Calculated properties

When trigonal K1 Rh1 S6 Sn2 (P-31m, trigonal) is calculated with r2SCAN, the energy of formation is -0.81 eV/atom.
We ran r2SCAN+rVV10 on tetragonal Cd1 Cu2 Ge1 Te4 (I-42m, tetragonal) and found that its energy of formation is -0.20 eV/atom.
We ran r2SCAN on trigonal Bi1 Ni9 (P-3, trigonal) and found that its energy of formation is 0.09 eV/atom.
We ran r2SCAN on monoclinic Ba3 Cu3 La1 Ni1 O8 (C2/c, monoclinic) and found that its energy of formation is -2.04 eV/atom.
When Cr2OF5 (C2) is calculated with r2SCAN+U+rVV10, the energy of formation is -2.74 eV/atom.
When orthorhombic Lu1 O4 Ru1 (Pca21, orthorhombic) is calculated with r2SCAN, the energy of formation is -2.21 eV/atom.
We ran r2SCAN on orthorhombic N1 Na1 Zn1 (Pmn21, orthorhombic) and found that its energy of formation is -0.13 eV/atom.
When SrTa2O6 (C2/c) is calculated with r2SCAN+rVV10, the energy of formation is -3.17 eV/atom.
When rhombohedral Mg1 O6 Si2 V1 (R3, rhombohedral) is calculated with r2SCAN+U, the energy of formation is -2.83 eV/atom.
When CdTl2C6Se2 (P63mc) is calculated with r2SCAN+rVV10, the energy of formation is -0.20 eV/atom.
When tetragonal Mn1 Pt2 Si1 (I4/mmm, tetragonal) is calculated with r2SCAN, the energy of formation is -0.54 eV/atom.
We ran r2SCAN on monoclinic As1 Cr1 O6 V1 (C2, monoclinic) and found that its energy of formation is -2.00 eV/atom.